When interstitial Y in diamond cubic Si in Fd-3m (charge +1, spin 1, about C3v symmetry, nucleus: Si with 4 Si at 2.33 to 2.50 Å and 1 Y at 2.87 Å, 2.87 Å from the atom with the most spin, mean of 3 alike) is calculated with HSE (remark: the ground state is unsure), the net spin on the atom (in its Voronoi cell) is 0.115 electrons, the net s spin on the atom (in its PAW sphere) is 0.001 electrons, the net p spin on the atom (in its PAW sphere) is 0.032 electrons and the net d spin on the atom (in its PAW sphere) is 0.002 electrons.